An O atom (bonded to 1 In, 1 Ga and 1 Zn; 3.86 Å from the defect) at an O vacancy (charge +2; the missing O was bonded to 1 In and 2 Ga; nearest metals Ga at 1.9 Å, Ga at 2.0 Å, In at 2.4 Å, Ga at 3.3 Å and Ga at 3.5 Å) in low-density amorphous InGaZnO4 (4.75 g/cm³) was studied in DFT-r2SCAN (remark: not checked against measurements; a learned potential made the glass; without the cell's charged background, about 0.2 eV higher per unit of positive charge; with the core hole its sign may differ), where its initial-state O 1s core-level binding energy shift relative to the O average in the defect-free film equals 0.01 eV and its O 1s binding energy shift without final-state effects, relative to the same atom in the absence of the defect equals 0.15 eV.